## (100)-oriented Ba1 Ga2 Mg5 surface [Immm], 11.2 Å film
r2SCAN meta-GGA results
density of states within about 0.2 eV of the Fermi level: 0.498 states/eV per atom

## (001)-oriented inverse trirutile Cr₂TeO₆ surface, 4.6 Å film
HSE03 results
net moment: 0.67 μB/atom

## Al2 C2 Cr3 Ta1 [P3m1], neutral oxygen interstitial, 32-atom cell
r2SCAN+rVV10 results
remark: doubtful: the average over energy may be far from the value at the Fermi level itself, and can even change the other way
density of states within about 0.4 eV of the Fermi level: 0.641 states/eV per atom

## (101̄0)-oriented Fe5 Si1 surface [P3̄m1], 13.6 Å film
DFT (PBEsol) results
work function: 4.35 eV

## Mg3ZnSn2O8 [Imm2], neutral Sn interstitial, 28-atom cell, from the pure elements
HSE06 hybrid DFT results
remark: doubtful: it includes the strain energy of another functional's geometry
defect formation energy: 7.10 eV

## (110)-oriented Al1 Nb1 Ni2 surface [P4/mmm], 17.6 Å film
HISS results
density of states within about 0.2 eV of the Fermi level: 0.470 states/eV per atom

## Hf1 N4 U3 [Pm3̄m]
r2SCAN meta-GGA results
remark: doubtful
shear modulus (Hill average): 59.18 GPa
Young's modulus (Hill average): 162.9 GPa
highest zone-centre vibration of the computed cell: 431.1 cm⁻¹
energy of mixing from UN and HfN in the Fm-3m structure: 40.69 meV/atom
Poisson's ratio (Hill average): 0.377
longitudinal speed of sound in a polycrystal: 4.563 km/s

## MnPt4CoNi3 [Imm2]
HSE06 hybrid DFT results
calculated band gap: 0.00 eV

## Co1 Ga5 [I4/mcm], aluminum-on-gallium substitution (2-fold site), 1 in 20
DFT (PBEsol) results
substitution energy: -0.19 eV

## Pd3Ag2Sb [P2/m]
DFT (PBEsol) results
lattice constant a: 4.203 Å
lattice constant b: 3.746 Å
lattice constant c: 6.530 Å
density: 11.20 g/cm³
mean distance to the nearest neighbour: 2.755 Å
mean distance from Ag to its 12 nearest neighbours: 2.851 Å

## Hg1 Mg1 Te2 [P3m1], lithium-on-magnesium substitution, 1 in 9
HSE06 hybrid DFT results
remark: doubtful: it includes the strain energy of another functional's geometry
substitution energy: 1.14 eV

## Pd1 Pt2 Se3 Te3 [P31m]
r2SCAN meta-GGA results
remark: doubtful: it includes the strain energy of another functional's geometry
energy of mixing from Pt2PdTe6 and Pt2PdSe6 in the P-31m structure: 10.23 meV/atom

## Ge1 N3 Y1 Zn1 [Cc], neutral vacancy on the zinc sublattice, 36-atom cell
HSE06 hybrid DFT results
calculated widest gap near the Fermi level: 1.557 eV
calculated gap between filled and empty levels: 1.517 eV
net spin moment of the cell: 2 μB
largest spin moment on one atom: 0.637 μB

## BaPtBiO6 [P312], N substituting for O, 1 in 18
r2SCAN+SOC results
density of states within about 0.4 eV of the Fermi level: 0.387 states/eV per atom

## SrLu2F8 [C2/m]
PET-MAD-S 1.6 (machine-learned potential) results
bulk modulus: 93 GPa

## C4 Cu1 K3 N4 [R3c], neutral lithium interstitial, 24-atom cell, from the pure elements
DFT (PBEsol) results
defect formation energy: 0.85 eV